Simulation summary

r²SCAN+SOC gives electrons in hexagonal CaIn2P2 (P63/mmc) (remark: The undoped crystal's own electrons and holes change the coefficient by 10 μV/K or more up to 10¹⁸ per cm³ at 900 K, and the second set's often at heavier doping and lower temperature too. Those values hang on the gap, and on giving electrons and holes the same relaxation time. r2SCAN usually makes a gap too narrow. HSE06 gives these bands a gap of 1.12 eV) a thermopower at 600 K for a doping level of 1e+18 cm⁻³ of -539 uV/K, a thermopower at 600 K for a doping level of 1e+19 cm⁻³ of -345 uV/K, a thermopower at 600 K for a doping level of 1e+20 cm⁻³ of -179 uV/K and a thermopower at 600 K for a doping level of 1e+21 cm⁻³ of -94 uV/K.

r²SCAN+SOC predicts that monoclinic ordered Hg0.2Cd0.8O (C2/m) (remark: The undoped crystal's own electrons and holes change the coefficient by 10 μV/K or more up to 10²¹ per cm³ at 300 K, up to 10²¹ at 600 K and up to 10²¹ at 900 K, and the second set's often at heavier doping and lower temperature too. Those values hang on the overlap, and on giving electrons and holes the same relaxation time. r2SCAN can close a real gap) has a n_i(300 K) of 1.1e+20 cm^-3, a n_i(600 K) of 1.4e+20 cm^-3 and a n_i(900 K) of 1.9e+20 cm^-3.

r2SCAN meta-GGA gives orthorhombic CaO7P2Pd (Imma) a formation enthalpy of -2.3 eV atom⁻¹.

r2SCAN meta-GGA gives Zr3Al4C6 (R-3m) a centroid of the Zr-projected phonon DOS of 208 cm-1, a centroid of the Al-projected phonon DOS of 363 cm-1 and a centroid of the C-projected phonon DOS of 575 cm-1.